Task: estimate the PBEsol+DMFT result for CaIrO3-type Fe₂O₃ (-2.4% equibiaxial strain in (001), other strain components zero).
Answer: largest paramagnetic-state d-shell local moment at long times 4.716 Bohr magnetons and instantaneous d-shell moment (maximum over sites) 4.742 Bohr magnetons

Task: estimate the MACE-MPA-0 (machine-learned potential) result for orthorhombic AuNi₂La₂ [Cmmm, no. 65] (-0.8% biaxial strain parallel to (001)).
Answer: strain-induced change in total energy 0.876 meV/atom and average in-plane stress (tensile positive) -0.811 GPa

Task: estimate the SOGGA result for trigonal SnCuNi₃Ca₂Si [P3m1, no. 156].
Answer: atomic volume 18.1 Å^3/atom

Q: What does MACE-MPA-0+D3(BJ) (machine-learned potential) give for rhombohedral NbAu₃SeTe₃ [R3m, no. 160]?
A: The softest optical mode frequency at q = 0 (negative if unstable) is 16.54 cm-1.

Q: What does r2SCAN+D3(BJ) give for orthorhombic W₃TaSe₈ [Pmm2, no. 25] (+1.6% equibiaxial strain in (010), other strain components zero)?
A: The electronic DOS in a window of about ±0.4 eV centered on the Fermi energy is 0.263 states/eV per atom, the strain-induced change in total energy is 7.480 meV/atom and the average in-plane stress (tensile positive) is 3.549 GPa.

Q: What does r²SCAN give for tetragonal CuPd₇ [I4/mmm, no. 139]?
A: The elastic constant C33 is 222.7 GPa, the elastic constant C44 is 72.53 GPa, the Hill-averaged Poisson ratio is 0.373, the vL (polycrystal) is 4.653 km s⁻¹, the S-wave velocity of the polycrystalline material is 2.096 km s⁻¹ and the elastic Debye temperature θD is 288.5 K.

Task: estimate the mBEEF result for monoclinic Zn₄HgSeTe₄ [Cm, no. 8] (under 3 GPa).
Answer: computed direct band gap 1.001 eV

Task: estimate the MS0 result for tetragonal Pd₇CoSi₂ [I4/mmm, no. 139] (remark: doubtful).
Answer: electronic DOS in a window of about ±0.2 eV centered on the Fermi energy 0.310 states/eV per atom and spin polarization around the Fermi energy -9.94 %

Q: What does MACE-MPA-0 (machine-learned potential) give for perovskite MgGeO₃ [Pnma, no. 62]?
A: The softest optical mode frequency at q = 0 (negative if unstable) is -57.48 cm-1.

Task: estimate the HSE06 result for monoclinic GaAl₃Ca₂Se₈ [Pm, no. 6].
Answer: calculated density 4.025 g/cm³, mean distance to the closest neighbouring atom 2.499 Å, lattice parameter along the a axis 6.182 Å, b-axis length 10.69 Å, unit-cell edge length c 6.187 Å and conventional unit cell angle β 119.5 °

Task: estimate the r²SCAN result for monoclinic CsPF₄ [C2, no. 5].
Answer: calculated density 3.219 g/cm³, mean distance to the closest neighbouring atom 1.916 Å, lattice parameter along the a axis 8.654 Å, b-axis length 5.088 Å, unit-cell edge length c 6.297 Å and conventional unit cell angle β 116.8 °

Task: estimate the r²SCAN result for monoclinic Hf₂CN [C2/m, no. 12] (under 1.5 GPa).
Answer: largest C–ligand distance in the first coordination shell 2.293 Å and volumetric strain -0.548 %

Q: What does PBEsol give for Fe2Pd12ZnHg [I4/mmm] (spins alternating (101) planes)?
A: The magnetization M is 0.00 Bohr magnetons per atom.

Task: estimate the TASK result for orthorhombic SnO [Pmn2₁, no. 31] (-1.5% biaxial strain parallel to (100)).
Answer: hole effective mass (harmonic mean over directions) 0.741 m0

Task: estimate the PBEsol result for monoclinic Mn₄PAs₃ [Pm, no. 6] ([001] axis strained by +3.6%, remaining dimensions unchanged).
Answer: magnetization M 0.78 Bohr magnetons per atom

Q: What does PBEsol+DMFT give for alpha-MoB₂?
A: The largest paramagnetic-state d-shell local moment at long times is 0.148 Bohr magnetons, the instantaneous d-shell moment (maximum over sites) is 1.745 Bohr magnetons and the quasiparticle mass enhancement factor m*/mb is 1.134.